First-principles data

MS0 predicts that a W substitutional on Nb (site 4 of 4) in Ta2Nb4C3 (space group No. 8) (1 in 12) has a density of states within about 0.4 eV of the Fermi level of 0.346 states/eV per atom. HISS predicts that a Hf substitutional on Ca (next to 3 Ir and 10 Sn) in Ca2RuIrSn4 (space group No. 38) (1 in 8) has a density of states within about 0.4 eV of the Fermi level of 0.326 states/eV per atom. optB88-vdW gives a Zr substitutional on Ta in Ta2Au (space group No. 69) (5.56% Zr) a density of states within about 0.4 eV of the Fermi level of 0.677 states/eV per atom. HSE06 predicts that a neutral Pt-site vacancy (next to 8 Pt and 4 Rh) in Rh3Pt5 (space group No. 5) (32-atom cell) has a density of states within about 0.4 eV of the Fermi level of 1.096 states/eV per atom. PBEsol predicts that a Li substitutional on Mg in CaMgLaAg (space group No. 99) (1 in 8) has a density of states within about 0.4 eV of the Fermi level of 0.863 states/eV per atom. vdW-DF-cx predicts that an Au substitutional on Ru (4-fold site) in MgRu6As4 (space group No. 187) (1 in 18) has a density of states within about 0.4 eV of the Fermi level of 0.609 states/eV per atom. PBEsol predicts that Ni5B3 (space group Fmmm) has a density of states within about 0.4 eV of the Fermi level of 0.494 states/eV per atom. PBEsol gives V2Nb3Ta2C7 (space group No. 160) a density of states within about 0.4 eV of the Fermi level of 0.411 states/eV per atom, a shear modulus (Hill average) of 213.9 GPa, a Young's modulus (Hill average) of 525.9 GPa, an elastic constant C11 of 599.0 GPa, an elastic constant C12 of 163.4 GPa and an elastic constant C13 of 211.4 GPa.